cubic perovskite BaPuO3: theory against experiment

### Lattice constant a
| source | value | notes |
|---|---|---|
| DFT-PBEsol | 4.349 Å | calculated |
| measured | 4.357 Å | cubic |

### Density
| source | value | notes |
|---|---|---|
| r²SCAN+U | 8.28 g/cm³ | calculated |
| DFT-PBEsol | 8.67 g/cm³ | calculated |
| r²SCAN+rVV10 | 8.5 g/cm³ | calculated |
| DFT-r2SCAN | 8.41 g/cm³ | calculated |
| measured | 8.52 g/cm³ | cubic |